First-principles data

Formula	System	Method	Remark	Result
(OH + H)/Si(100)-(2×1) (one pair per dimer, all OH on one side of the row)	C atom (in a molecule with no bond to the surface; bonded to N and 2 C; C-N 1.37 Å, C-C 1.40 to 1.41 Å) of intact adsorbed benzotriazole, surface concentration Γ = 0.85 nm⁻²	HSE06 ΔSCF on r2SCAN+rVV10 geometries	its lab check passed, but had no case like this; the surface is metastable, as it has a lower form	C 1s BE (vs. E_vac of the adsorbate-free surface, one-point calibration to experiment) 290.81 eV
OH-terminated α-cristobalite SiO2(101) bearing 4.9 single Si–OH groups per square nanometer	C atom (in C7H9MgO3; bonded to 2 H and 2 C) of the adsorbed product of the step O-Mg(EtCp)* + O3 → O-Mg(EtCpO3)* (earlier: Mg(EtCp)2 binds at O-H and loses EtCp as EtCpH), surface concentration Γ = 0.61 nm⁻²	r2SCAN ΔSCF on r2SCAN+rVV10 geometries	its lab check passed, but had no case like this; the product may have lower forms	C 1s BE (vs. E_vac of the adsorbate-free surface, one-point calibration to experiment) 289.75 eV
AlN(10-10) with one NH2 adsorbed at each top-layer Al site and one H at each top-layer N site	C atom (in CH6AlN2; bonded to 3 H and Al) of the adsorbed product of the step N-AlMe2* + N2H4 → N-AlMe(NHNH2)* + CH4 (earlier: AlMe3 monomer binds at N-H and loses Me as CH4), surface concentration Γ = 1.08 nm⁻²	PBEsol ΔSCF on r2SCAN+rVV10 geometries	its lab check passed, but had no case like this; the product may have lower forms	C 1s BE (vs. E_vac of the adsorbate-free surface, one-point calibration to experiment) 287.87 eV
chlorinated α-Al2O3 (0001), terminal Cl at 5.1 nm⁻², bridging OH at 5.1 nm⁻²	C atom (in C4H13N2Si; bonded to 3 H and N; C-N 1.50 Å; one of 2 alike) of the adsorbed product of the step O-H* + SiH(NMe2)3 → O-SiH(NMe2)2* + HNMe2, surface concentration Γ = 0.73 nm⁻²	r2SCAN ΔSCF on r2SCAN+rVV10 geometries	its lab check passed, but had no case like this; the product may have lower forms	C 1s BE (vs. E_vac of the adsorbate-free surface, one-point calibration to experiment) 292.51 eV
uncovered (111) face of iridium	C atom (in C8H20N2Si; bonded to 3 H and C; one of 4 alike) of reacted SiH2(NEt2)2 (split into C8H20N2Si (on Ir) and 2 × H (on Ir)), surface concentration Γ = 0.63 nm⁻²	RPBE ΔSCF on r2SCAN+rVV10 geometries	its lab check passed, but had no case like this; other products may be lower; a charge-transfer final state, so the main line may lie higher	C 1s core-level binding energy relative to E_F (calibrated against one experimental peak) 284.87 eV
Si0.5Ge0.5(100)-(2×1), with one Cl on each dimer atom	C atom (in C2H5; bonded to 2 H and C, and to Ge of the surface) of reacted ZnEt2 (split into C2H5ClZn (with Cl from the slab, on Cl) and C2H5 (on Ge)), coverage 0.82 per nm²	r2SCAN ΔSCF on r2SCAN+rVV10 geometries	its lab check passed, but had no case like this; one random arrangement of the alloy; other products may be lower	C 1s BE (vs. E_vac of the adsorbate-free surface, one-point calibration to experiment) 289.48 eV
pristine β-Ga2O3(010)	C atom (in C4H10Al; bonded to 3 H and C; 2.5 Å above the adsorbate-free surface's top heavy atom) of reacted AlEt3 (split into C4H10Al (on Ga and O) and C2H5 (on Ga)), surface concentration Γ = 0.73 nm⁻²	HSE06 ΔSCF on r2SCAN+rVV10 geometries	its lab check passed, but had no case like this; the surface is metastable, as it has a lower form; other products may be lower	C 1s BE (vs. E_vac of the adsorbate-free surface, one-point calibration to experiment) 290.07 eV
W(110)-(2×1)-O (θ = 1/2, 3-fold hollow sites)	C atom (in CH3; bonded to 3 H, and to 3 W of the surface) of the adsorbed product of the step InMe3 → InMe2* + Me*, surface concentration Γ = 0.88 nm⁻²	r2SCAN ΔSCF on r2SCAN+rVV10 geometries	its lab check passed, but had no case like this; the product may have lower forms	C 1s core-level binding energy relative to E_F (calibrated against one experimental peak) 283.93 eV
bare Pt(111)	C atom (in CH3; bonded to 3 H, and to Pt of the surface) of the adsorbed product of the step SiMe3* → SiMe2* + Me* (earlier: SiMe3(NMe2) dissociates at its bond to NMe2), coverage 0.94 per nm²	r2SCAN ΔSCF on r2SCAN+rVV10 geometries	its lab check passed, but had no case like this; the program warned about the relaxation's electronic state; the product may have lower forms	C 1s core-level binding energy relative to E_F (calibrated against one experimental peak) 283.13 eV
hydroxylated monoclinic HfO2(-111), with 2.3 terminal OH, 2.3 bridging OH and 2.3 H2O per nm²	C atom (in C12H33HfN4; bonded to 3 H and C; one of 4 alike) of reacted Hf(NEtMe)4 (turned into C12H33HfN4 (with H from the slab, on Hf and O)), coverage 0.76 per nm²	r2SCAN ΔSCF on r2SCAN+rVV10 geometries	its lab check passed, but had no case like this; other products may be lower	C 1s BE (vs. E_vac of the adsorbate-free surface, one-point calibration to experiment) 289.74 eV
NH2/NH-terminated a-Si3N4 (4.3 NH2 nm⁻², 4.3 NH nm⁻²)	C atom (in C11H20O2; bonded to 4 C; C-C 1.53 to 1.57 Å) of reacted 2,2,6,6-tetramethyl-3,5-heptanedione (enol) (inserted into a surface Si-N bond), surface concentration Γ = 0.43 nm⁻²	r2SCAN ΔSCF on r2SCAN+rVV10 geometries	its lab check passed, but had no case like this; one small patch, and a learned potential made the glass; the surface is metastable, as it has a lower form; other products may be lower	C 1s BE (vs. E_vac of the adsorbate-free surface, one-point calibration to experiment) 289.02 eV
amorphous Si2N2O slab with 1.7 NH2/nm², 3.4 OH/nm² and 3.4 NH/nm² on its surface	C atom (bonded to H, O and C, and to N of the surface) of intact adsorbed butanal, surface concentration Γ = 0.85 nm⁻²	r2SCAN ΔSCF on r2SCAN+rVV10 geometries	its lab check passed, but had no case like this; one small patch, and a learned potential made the glass; the surface is metastable, as it has a lower form	C 1s BE (vs. E_vac of the adsorbate-free surface, one-point calibration to experiment) 292.49 eV
hydroxylated hexagonal La2O3(0001) surface at a coverage of 10.0 OH nm⁻²	C atom (in C6H18N3Ta; bonded to 3 H and N; one of 6 alike) of the adsorbed product of the step O-H* + O-Ta(NMe2)4* → (O)2Ta(NMe2)3* + HNMe2 (earlier: Ta(NMe2)5 binds at O-H and loses NMe2 as HNMe2), surface concentration Γ = 0.83 nm⁻²	PBEsol ΔSCF on r2SCAN+rVV10 geometries	its lab check passed, but had no case like this; one of several forms of this termination; the surface is metastable, as it has a lower form; the product may have lower forms; a little less sure, as it converged slowly	C 1s BE (vs. E_vac of the adsorbate-free surface, one-point calibration to experiment) 289.03 eV
uncovered (0001) face of cobalt	C atom (bonded to H and 2 C, and to 2 Co of the surface) of intact adsorbed MgCp2, surface concentration Γ = 1.19 nm⁻²	r2SCAN ΔSCF on r2SCAN+rVV10 geometries	its lab check passed, but had no case like this; partly dissociated, with a bond stretched by over 18%; at best metastable, as a reacted form is lower	C 1s core-level binding energy relative to E_F (calibrated against one experimental peak) 284.63 eV
gaseous dicobalt octacarbonyl (Co2(CO)8)	C atom (bonded to O and 2 Co; one of 2 alike), gas phase, single molecule	r2SCAN ΔSCF on r2SCAN+rVV10 geometries	-	C 1s XPS binding energy on the vacuum scale with single-line experimental calibration 293.29 eV; C 1s binding energy shift relative to C bonded to 4 H in gas-phase CH4 2.45 eV; initial-state term of ΔE_B(C 1s) relative to C attached to 4 H in CH4 gas 4.39 eV; C 1s BE shift due to final-state effects, referenced to C with 4 bonded H neighbors in CH4 vapor -1.94 eV
pristine (101) facet of anatase TiO2	C atom (bonded to H, O and 2 C) of intact adsorbed AlMe2(OiPr), surface concentration Γ = 0.86 nm⁻²	HSE06 ΔSCF on r2SCAN+rVV10 geometries	its lab check passed, but had no case like this	C 1s BE (vs. E_vac of the adsorbate-free surface, one-point calibration to experiment) 291.63 eV